Computed values

Within PBE, Pr3Co5Ga in No. 74 is found to have an enthalpy of formation of 0.01 eV atom⁻¹.

Within rev-vdW-DF2, Mg2Sb2Te5 in P-3m1 (remark: doubtful: it includes the strain energy of another functional's geometry) is found to have an enthalpy of formation of -0.44 eV atom⁻¹.

Within PET-OMat-S (machine-learned potential), SnMo3Te8 in No. 6 (remark: doubtful: it includes the strain energy of another functional's geometry) is found to have an enthalpy of formation of -0.12 eV atom⁻¹.

Pb2Ge2Se3Te3 in No. 8 was studied in PET-OMat-S (machine-learned potential) (remark: doubtful: it includes the strain energy of another functional's geometry), where its enthalpy of formation equals -0.15 eV atom⁻¹.